Simulation summary

Compound; System; Functional; Al-P distance (bond to the leaving group) [Å]; Magnitude of the imaginary frequency [cm-1]
the first transition state in the aqueous cleavage of the Al-P bond of AlCl2(H2O)-PH2 (a cluster model of AlP) by HBr; "3 further explicit waters, etchant at 1 mol/L, its parts already together, a path on which the metal first binds the new group; at this point: H transfer"; B3LYP-D4/C-PCM; 2.367; 1135